{"formula": "pristine (111) facet of Rh", "case": "ordered monolayer of the carboxylic acid C12H24O3 (R-COOH → RCOO* + ½ H2, R = 11-hydroxyundecyl), grafting density 4.6 molecules/nm², 2 per simulation cell", "xc": "rev-vdW-DF2", "number of gauche bonds in the tails [per cell]": 0, "mean number of bonds to the surface [per molecule]": 2, "mean bond length from the molecule's O to the surface's Rh [Å]": 2.08}
{"formula": "unfunctionalized RuAl(110)", "case": "ordered monolayer of the phosphonic acid C18H39O3P (R-PO(OH)2 → RPO3H* + ½ H2, R = octadecyl), grafting density 3.19 molecules/nm², 2 per simulation cell", "xc": "rev-vdW-DF2", "remark": "r2SCAN+rVV10's magnetism here may be an artefact", "number of gauche bonds in the tails [per cell]": 0, "mean number of bonds to the surface [per molecule]": 3, "mean bond length from the molecule's O to the surface's Al [Å]": 1.95, "mean bond length from the molecule's O to the surface's Ru [Å]": 2.43}